Simulation summary

When 2H-SiC (started as wurtzite) is calculated with PET-OMAD-S (machine-learned potential), the total energy with respect to the R3m structure is 4.96 meV per atom.